Crystal, Case, Functional, Remark, Atomic s spin population ρs in the PAW sphere [electrons]
non-crystalline In–Ga–Zn oxide with [In]:[Ga]:[Zn] = 1:3:2, "H atom (neighbours Zn at 1.71 Å (which has 4 O), Zn at 1.86 Å (3 O); nearest O at 2.41 and 2.43 Å) with the most spin in its sphere at interstitial H (charge 0; as H on metal; nearest metals Zn at 1.7 Å, Zn at 1.9 Å, Zn at 2.7 Å, In at 2.8 Å and Zn at 2.8 Å)", LAK on r2SCAN geometries, a learned potential made the glass; this form is never the stable one in HSE06, 0.206